Task: estimate the r²SCAN+rVV10 result for Cs2Te (cesium telluride) (Pnma).
Answer: elastic tensor component C44 5.1 GPa, elastic tensor component C55 6.7 GPa and elastic tensor component C66 6.6 GPa

Q: What does r2SCAN give for AuPt3Sc2Si4 (P-4m2)?
A: The shortest Pt–Si bond length is 2.32 Å, the shortest Au–Si bond length is 2.49 Å and the shortest Sc–Si bond length is 3.08 Å.

Task: estimate the r2SCAN result for AuSnP2 (C2/m).
Answer: P–P nearest-neighbor distance 2.22 Å, shortest Au–P bond length 2.43 Å and shortest Sn–P bond length 2.84 Å

Q: What does r²SCAN+rVV10 shifted to the HSE06 gap give for La2Rb3Se6Y (C2/m)?
A: The index of refraction at 589 nm for light polarized perpendicular to the ab-plane is 2.27, the refractive index nb at 589 nm is 2.42 and the refractive index na at 589 nm is 2.42.

Q: What does r²SCAN+rVV10 give for BrLaTl (P-3m1)?
A: The calculated Eg (direct) is 1.07 eV and the calculated band-gap energy (incl. SOC) is 0.39 eV.

Task: estimate the r2SCAN result for ZnCrO4 (zinc chromate) (C2/m).
Answer: hole eff. mass (2° from [10−1]) 3.2 m_e, hole effective mass along b 3.6 m_e and hole eff. mass (25° from [101]) 8.3 m_e

Task: estimate the r2SCAN result for Ir2La2Zn (C2/c).
Answer: calculated band gap Eg 0.00 eV

Q: What does r²SCAN+rVV10 give for C12H7Cl3 (trichlorobiphenyl) (Cc)?
A: The shortest C–H bond length is 1.08 Å, the C–C nearest-neighbor distance is 1.38 Å and the shortest C–Cl bond length is 1.73 Å.

Task: estimate the r2SCAN result for CsThReN4 (P21/m).
Answer: me* 1.40 m_e

Task: estimate the r²SCAN+rVV10 result for Ga2S2Te (I41md).
Answer: effective mass of conduction electrons within the a–b plane 0.42 m_e and electron m* (∥ c) 0.44 m_e

Q: What does r²SCAN+rVV10 give for C18H30O2 (P-1)?
A: The ΔE(VB1–VB2) is 1.33 eV.

Task: estimate the r²SCAN+rVV10 result for Au2KSb2U (P-3m1).
Answer: density of electronic states at εF 0.19 per eV per atom

Q: What does r²SCAN+rVV10 give for C30H30O4 (P-1)?
A: The hull distance is 169 meV atom⁻¹, the E_coh per atom is 5.03 eV atom⁻¹ and the D_calc is 1.36 g/cm³.

Q: What does r2SCAN give for MgSnF4 (Cmc21)?
A: The K/μ is 1.61, the longitudinal sound velocity is 4.29 km s⁻¹, the transverse acoustic velocity is 2.50 km s⁻¹, the average sound velocity is 2.77 km s⁻¹, the Debye temp. is 343 K and the lower limit of lattice thermal conductivity is 0.89 W/m·K.

Q: What does r2SCAN give for Ba3Pt2Sn4 (C2/m)?
A: The interband part of Im ε(ω) at a photon energy of 0.5 eV is 25, the interband part of Im ε(ω) at a photon energy of 0.75 eV is 22, the interband part of Im ε(ω) at a photon energy of 1 eV is 15, the interband part of Im ε(ω) at a photon energy of 1.25 eV is 16, the interband part of Im ε(ω) at a photon energy of 1.5 eV is 18 and the interband part of Im ε(ω) at a photon energy of 2 eV is 9.0.

Q: What does r²SCAN+rVV10 give for Br6KLuRb2 (Fm-3m)?
A: The formation energy from the elements is -2.01 eV atom⁻¹.

Task: estimate the r2SCAN result for Co8MnS8 (Fm-3m).
Answer: Vzz(Co) -3.57 ×10²¹ V/m², ηQ(Co) 0.54, Co quadrupolar coupling magnitude 36.2 MHz, position of the highest-frequency peak in the cobalt NQR spectrum 7.53 MHz, Vzz(Mn) -0.17 ×10²¹ V/m² and ηQ(Mn) 0.00

Task: estimate the r2SCAN result for AgBa2F6 (Cmce).
Answer: Curie temperature 16 K, mean-field ordering temperature 50 K, ΘCW 50 K and width of the magnon spectrum 57 meV

Task: estimate the r2SCAN result for La2Ni3RuSn4 (P-4m2).
Answer: interband part of Im ε(ω) at a photon energy of 3 eV 10 and interband part of Im ε(ω) at a photon energy of 5 eV 8.2

Task: estimate the HSE06 result for ZnGe(PO4)2 (C2/m).
Answer: calculated band gap Eg 5.14 eV

Q: What does r2SCAN give for Mg2Au3Al (Cmmm) (remark: metallic, and in good metals electrons carry most of the heat)?
A: The K/μ is 3.10, the longitudinal sound velocity is 3.69 km s⁻¹, the transverse acoustic velocity is 1.75 km s⁻¹, the average sound velocity is 1.97 km s⁻¹, the Debye temp. is 228 K and the lower limit of lattice thermal conductivity is 0.61 W/m·K.

Task: estimate the r²SCAN+rVV10 result for As4Ba3O (P21/c).
Answer: volume 28.3 A^3/atom

Task: estimate the r²SCAN+rVV10 result for C10H10N4OS (P-1).
Answer: formation energy from the elements -0.05 eV atom⁻¹

Task: estimate the r2SCAN result for Ir2MoRh (Ama2).
Answer: elastic tensor component C44 197 GPa, elastic tensor component C55 154 GPa and elastic tensor component C66 160 GPa